DFT results

[r2SCAN-D4//ωB97X-D3(BJ)] gas-phase EI fragmentation pathway HfOI + e⁻ → HfO + I⁺ + 2e⁻ (remark: not checked against measurements; includes a large, rough spin-orbit shift): thermochemical threshold energy at 0 K = 13.67 eV
[HSE06 on r2SCAN geometries] InGaZnO4 (amorphous), O atom (bonded to 1 In, 2 Ga and 1 Zn; to 2 Ga and 1 Zn without the defect; 3.25 Å from the defect) at an O vacancy (charge +2; the missing O was bonded to 1 In, 2 Ga and 1 Zn; nearest metals In at 2.3 Å, Zn at 2.3 Å, Ga at 2.4 Å, Ga at 2.7 Å and Ga at 2.9 Å) (remark: such values missed their lab check; a learned potential made the glass; includes a lasting rearrangement of the glass): quadrupole coupling C_Q of ¹⁷O = 2.80 MHz
[rev-vdW-DF2] the reaction CH3C(CH2)(CH3)N* → CH3C(CH2)CH3* + N* on Mo(321) (remark: not checked against measurements): reaction energy (each species adsorbed separately) = -0.13 eV
[LC-ωPBE-D3(BJ)/SMD//B3LYP-D4] cleavage of the Si-N bond in SiF3-N(SiH3)2 (Si3N4 cluster model) by aqueous F⁻ in the presence of NH4⁺, extra explicit H2O: 3, etchant: 1 mol/L, preassociated, mechanism: associative (remark: this method missed its lab check): Gibbs energy of the fourth transition state relative to the separated reactants (2 H transfers, 25 °C) = -5.3 kJ/mol, Gibbs energy of the fourth intermediate relative to the separated reactants (adduct, 25 °C) = -32.8 kJ/mol, Gibbs energy of the fifth transition state relative to the separated reactants (Si-N breaks, 25 °C) = -24.9 kJ/mol, Gibbs energy of the product complex relative to the separated reactants (25 °C) = -45.7 kJ/mol
[ωB97X-D3(BJ)] gaseous Nb(NtBu)H2, name: (tert-butylimido)dihydridoniobium: Hirshfeld charge on the Nb atom = 0.60 e, Hirshfeld charge on the tert-butylimido ligand = -0.21 e, Hirshfeld charge on each lone H on the central Nb = -0.20 e, Hirshfeld spin population on the Nb atom = 1.02, Hirshfeld spin population on the tert-butylimido ligand = -0.03, Hirshfeld spin population on each lone H on the central Nb = 0.01
[r2SCAN] amorphous In-Ga oxide (In:Ga = 1:5), Ga atom (bonded to 4 O; to 5 O without the defect; 2.69 Å from the defect) at interstitial H (charge -1; as a hydroxyl; nearest metals Ga at 2.4 Å, Ga at 2.7 Å, In at 2.7 Å, Ga at 2.9 Å and Ga at 3.6 Å) (remark: not checked against measurements; a learned potential made the glass; metals trap two of the electrons, and in HSE06 such forms are almost never as stable as charge +1; includes a lasting rearrangement of the glass; without the cell's charged background, about 0.2 eV higher per unit of positive charge; with the core hole its sign may differ): initial-state Ga 1s binding-energy shift (relative to its element's mean in the defect-free film) = 0.57 eV, initial-state Ga 1s binding-energy shift (relative to the same atom without the defect) = 0.65 eV
[ωB97M-V//ωB97X-D3(BJ)] gaseous Ti(OH)4, name: tetrahydroxotitanium: O 2p share of the orbital emptied by vertical ionization = 97 %, root-mean-square radius of the orbital emptied by vertical ionization = 1.7 Å
[HSE06 on r2SCAN geometries] amorphous In-Ga-Zn-O (In:Ga:Zn = 5:1:3), O atom (neighbours Ga at 1.80 Å (which has 4 O), In at 2.16 Å (5 O), In at 2.18 Å (6 O); 3.27 Å from the defect) at an O vacancy (charge +1; the missing O was bonded to 3 In and 1 Zn; nearest metals Zn at 1.9 Å, In at 2.1 Å, In at 2.2 Å, In at 2.8 Å and Zn at 3.0 Å) (remark: not checked against measurements; a learned potential made the glass; it may ionize in a larger cell; this form is never the stable one in HSE06): isotropic ¹⁷O hyperfine coupling = -67.7 MHz, principal ¹⁷O hyperfine value (smallest in size) = -60.3 MHz, principal ¹⁷O hyperfine value (middle in size) = -60.3 MHz, principal ¹⁷O hyperfine value (largest in size) = -82.4 MHz